DFT results

r2SCAN+U predicts that MgFeV(P$_{2}$O$_{7}$)$_{2}$ [#1] has an elastic stiffness constant C$_{45}$ of 8.0 GPa, an elastic stiffness constant C$_{46}$ of 0.4 GPa and an elastic stiffness constant C$_{56}$ of -2.8 GPa.
r2SCAN+rVV10 predicts that lanthanum actinium thorium phosphide (LaAc$_{2}$ThP$_{4}$) [#10] has a P 3p partial density of states at the Fermi level per eV per P atom of 0.059.